[ωB97X-D3(BJ)] gas-phase oxidative addition Ru(acac)2(CO) + H2 → RuH2(acac)2(CO), acac: acetylacetonate: Hirshfeld charge on the Ru in the first reactant = 0.49 e, H-H distance (reacting bond in the second reactant) = 0.76 Å, H-H Mayer bond order (reacting bond in the second reactant) = 1.00
[ωB97X-D3(BJ)] the gas-phase reaction Ru(dmbd)(CO)2 + C6H5OH → RuH(OC6H5)(dmbd)(CO)2, second reactant: a molecular model of a phenolic hydroxyl; surface modeled: an oxidised carbon mask, or a resist; dmbd: 2,3-dimethylbutadiene: Hirshfeld charge on the Ru in the first reactant = 0.30 e, H-O distance (reacting bond in the second reactant) = 0.96 Å, H-O Mayer bond order (reacting bond in the second reactant) = 0.96
[ωB97X-D3(BJ)] gas-phase reaction RuO4 + SiH3OH → RuO3(OSiH3)(OH), second reactant: a molecular model of a lone silanol, in its smallest model; surface modeled: silica: Hirshfeld charge on the Ru in the first reactant = 1.07 e, H-O distance (reacting bond in the second reactant) = 0.96 Å, H-O Mayer bond order (reacting bond in the second reactant) = 0.94
[ωB97X-D3(BJ)] gas-phase oxidative addition Ru(CH3)Cp(CO) + HI → RuH(CH3)CpI(CO): Hirshfeld charge on the Ru in the first reactant = 0.32 e, I-H distance (reacting bond in the second reactant) = 1.61 Å, I-H Mayer bond order (reacting bond in the second reactant) = 0.99, Hirshfeld charge on the I in the second reactant = -0.06 e
[ωB97X-D3(BJ)] gas-phase reaction Ru(tmm)(CO)2 + Si(CH3)(OSiH3)3 → Ru(Si(OSiH3)3)(CH3)(tmm)(CO)2, second reactant: a molecular model of a methyl; surface modeled: a low-k organosilicate; tmm: trimethylenemethane: Hirshfeld charge on the Ru in the first reactant = 0.34 e, Si-C distance (reacting bond in the second reactant) = 1.84 Å, Si-C Mayer bond order (reacting bond in the second reactant) = 1.22, Hirshfeld charge on the Si at the reaction site in the second reactant = 0.57 e
[ωB97X-D3(BJ)] gas-phase CH3OH activation by Ru(CO)4 through oxidative addition to yield RuH(CH3O)(CO)4: Hirshfeld charge on the Ru in the first reactant = 0.13 e, O-H distance (reacting bond in the second reactant) = 0.96 Å, O-H Mayer bond order (reacting bond in the second reactant) = 0.98, Hirshfeld charge on the O in the second reactant = -0.26 e
[ωB97X-V] the gas-phase oxidative addition Ru(cymene) + H2O → RuH(cymene)(OH), cymene: p-cymene: Hirshfeld charge on the Ru in the first reactant = 0.19 e
[ωB97X-D3(BJ)] vapor-phase reaction of the trimethylenemethane complex Ru(TMM)(CO)2 with SiH4 yielding RuH(SiH3)(TMM)(CO)2, tmm: trimethylenemethane: Hirshfeld charge on the Ru in the first reactant = 0.34 e, Si-H distance (reacting bond in the second reactant) = 1.48 Å, Si-H Mayer bond order (reacting bond in the second reactant) = 0.96, Hirshfeld charge on the Si in the second reactant = 0.29 e
[ωB97X-D3(BJ)] gas-phase oxidative addition Ru(dmbd)(CO)2 + Si2H6 → Ru(SiH3)2(dmbd)(CO)2, dmbd: 2,3-dimethylbutadiene: Hirshfeld charge on the Ru in the first reactant = 0.30 e, Si-Si distance (reacting bond in the second reactant) = 2.33 Å, Si-Si Mayer bond order (reacting bond in the second reactant) = 0.95, Hirshfeld charge on the Si at the reaction site in the second reactant = 0.2 e
[ωB97X-D3(BJ)] gas-phase SiH4 activation by Ru(CO)3 through oxidative addition to yield RuH(SiH3)(CO)3: Hirshfeld charge on the Ru in the first reactant = 0.20 e, Si-H distance (reacting bond in the second reactant) = 1.48 Å, Si-H Mayer bond order (reacting bond in the second reactant) = 0.96, Hirshfeld charge on the Si in the second reactant = 0.29 e
[ωB97X-D3(BJ)] gas-phase oxidative addition Ru(chd)(CO)2 + SiH2Cl2 → RuH(SiHCl2)(chd)(CO)2, chd: 1,3-cyclohexadiene: Hirshfeld charge on the Ru in the first reactant = 0.30 e, Si-H distance (reacting bond in the second reactant) = 1.47 Å, Si-H Mayer bond order (reacting bond in the second reactant) = 0.94, Hirshfeld charge on the Si in the second reactant = 0.35 e
[ωB97X-D3(BJ)] gas-phase oxidative addition Ru(tmm)(CO)2 + CH3CH2I → Ru(C2H5)(tmm)I(CO)2, tmm: trimethylenemethane: Hirshfeld charge on the Ru in the first reactant = 0.34 e, C-I distance (reacting bond in the second reactant) = 2.13 Å, C-I Mayer bond order (reacting bond in the second reactant) = 1.03, Hirshfeld charge on the C at the reaction site in the second reactant = -0.08 e
[ωB97X-V] gas-phase HCl activation by Ru(C6H6) through oxidative addition to yield RuH(C6H6)Cl: Hirshfeld charge on the Ru in the first reactant = 0.20 e
[ωB97X-D3(BJ)] gas-phase CH3CH2I activation by Ru(CO)3 through oxidative addition to yield Ru(C2H5)I(CO)3: Hirshfeld charge on the Ru in the first reactant = 0.20 e, C-I distance (reacting bond in the second reactant) = 2.13 Å, C-I Mayer bond order (reacting bond in the second reactant) = 1.03, Hirshfeld charge on the C at the reaction site in the second reactant = -0.08 e
[ωB97X-D3(BJ)] gas-phase reaction RuO4 + B(OH)(OSiH3)2 → RuO3(OB(OSiH3)2)(OH), second reactant: a molecular model of boron's hydroxyl; surface modeled: silica: Hirshfeld charge on the Ru in the first reactant = 1.07 e, H-O distance (reacting bond in the second reactant) = 0.96 Å, H-O Mayer bond order (reacting bond in the second reactant) = 0.91
[ωB97X-V] gas-phase SiH2Cl2 activation by Ru(C6H6) through oxidative addition to yield Ru(SiH2Cl)(C6H6)Cl: Hirshfeld charge on the Ru in the first reactant = 0.20 e